HfSnS3Se in P3m1, neutral S vacancy (site 2 of 3), 24-atom cell, from the pure elements by PBE (remark: doubtful: it includes the strain energy of another functional's geometry) -> energy of formation 3.75 eV